First-principles data

Q: What does DFT-PBEsol give for monoclinic NbVIr₁₀ (C2/m)?
A: The K0 is 357 GPa.

Task: estimate the vdW-DF3-opt1 result for orthorhombic CFN (Pmmn).
Answer: atomic volume 16.2 Å³/atom

Task: estimate the DFT-r2SCAN result for AlBP2 (R3m) (on the lattice of AlBAs2).
Answer: Hill shear modulus 61.27 GPa, isotropic Young's modulus in the Voigt–Reuss–Hill (VRH) scheme 138.4 GPa, elastic tensor component C11 135.1 GPa, elastic tensor component C12 23.90 GPa and elastic tensor component C13 14.17 GPa

Q: What does MACE-MPA-0 (machine-learned potential) give for tetragonal BaAl₂HfO₆ (P4/mmm)?
A: The K0 is 180 GPa.

Task: estimate the MS-PBEl result for orthorhombic CSi₄ (Imm2) (remark: doubtful: the k-mesh, or the interpolation on it, may be too coarse).
Answer: near-Fermi-level density of states (DOS, window half-width ≈ 0.2 eV) 0.041 states/eV per atom

Task: estimate the rev-vdW-DF2 result for monoclinic TiMoReS₆ (Cm).
Answer: near-Fermi-level density of states (DOS, window half-width ≈ 0.2 eV) 0.208 states/eV per atom

Task: estimate the DFT-r2SCAN result for monoclinic CaCoF₅ (C2/m) ((001) plane strained biaxially by -2%).
Answer: lattice constant a 7.410 Å, b lattice parameter 8.145 Å, unit cell dimension c 7.410 Å, mass per unit volume 3.287 g/cc, average nearest-neighbor distance ⟨dNN⟩ 1.925 Å and minimum first-shell distance around Co 1.836 Å

Q: What does DFT-PBEsol give for Th3P4-type Hf₃N₄ (uniaxial [111] strain of -1.2%)?
A: The harmonic mean of the directional hole effective masses is 0.604 m_0, the elastic strain energy is 1.769 meV atom⁻¹ and the uniaxial stress (+ tensile, − compressive) is -4.540 GPa.

Task: estimate the DFT-r2SCAN result for tetragonal CaCu₂GeSe₄ (I4̄).
Answer: enthalpy of formation -0.68 eV per atom

Task: estimate the r2SCAN+rVV10 result for tetragonal FeIr₄In₃ (P4/mmm).
Answer: atomic volume 15.8 Å³/atom

Task: estimate the DFT-r2SCAN result for hexagonal LuIrAl (P6̄2m).
Answer: near-Fermi-level density of states (DOS, window half-width ≈ 0.2 eV) 0.560 states/eV per atom, Hill shear modulus 41.92 GPa, isotropic Young's modulus in the Voigt–Reuss–Hill (VRH) scheme 114.3 GPa, elastic tensor component C11 184.2 GPa, elastic tensor component C12 106.0 GPa and elastic tensor component C13 122.5 GPa

Task: estimate the SCAN0 result for trigonal KZnCoH₆ (P312) (P = 10 GPa).
Answer: calculated minimum vertical band gap 5.224 eV